DFT results

At the ωB97M-V/SMD//B3LYP-D4 level, the cleavage of the Hf–O bond by H$_{3}$PO$_{4}$ in water for the HfF$_{3}$-OHf(OH)$_{3}$ cluster model of HfO$_{2}$ (plus 3 explicit H2O, etchant conc. 1 M, route beginning with attachment of the incoming group to the metal) (remark: this method missed its lab check; includes the metal's uptake of water; the metal may hold too few waters; forms with a further bridge, which can be much lower, were left out) shows an electronic energy of the post-reactive complex measured from the reactants at infinite separation of -214.7 kJ mol⁻¹.

According to ωB97M-V/SMD//B3LYP-D4, the aqueous cleavage of the In-As bond of InCl2(H2O)-AsH2 (a cluster model of InAs) by HCl (3 further explicit waters, etchant at 1 mol/L, its parts already together, a path on which the metal first binds the new group) (remark: this method missed its lab check; includes the metal's uptake of water; the metal may hold too few waters) has an electronic energy of the post-reactive complex measured from the reactants at infinite separation of -68.9 kJ mol⁻¹.

At the ωB97M-V/SMD//B3LYP-D4 level, the aqueous cleavage of the Si-O bond of Si(OH)3-OSO2OH (a cluster model of SiO2 in sulfuric acid) by HO2⁻ (keeping its O-O bond) (1 M etchant, 3 more waters treated explicitly, associative channel) (remark: this method missed its lab check) shows an electronic energy of the post-reactive complex measured from the reactants at infinite separation of -193.7 kJ mol⁻¹.

According to ωB97M-V/SMD//B3LYP-D4, the cleavage of the Ga–As bond by H$_{3}$PO$_{4}$ in water for the Ga(OH)$_{2}$(H$_{2}$O)-AsH$_{2}$ cluster model of GaAs (plus 4 explicit H2O, etchant conc. 1 M, route beginning with attachment of the incoming group to the metal) (remark: this method missed its lab check; includes the metal's uptake of water; the metal may hold too few waters) has an electronic energy of the post-reactive complex measured from the reactants at infinite separation of -93.6 kJ mol⁻¹.